HSE06 ΔSCF on r2SCAN geometries predicts that an O atom (neighbours Ga at 1.85 Å (which has 4 O), In at 2.13 Å (5 O), In at 2.14 Å (5 O)) in low-density non-crystalline InGaZnO4 (mass density 4.75 g/cm³) (pristine structure from quench run 1) (remark: not checked against measurements; a learned potential made the glass) has a core-level O 1s binding-energy shift (relative to its element's mean in the defect-free film) of -0.05 eV.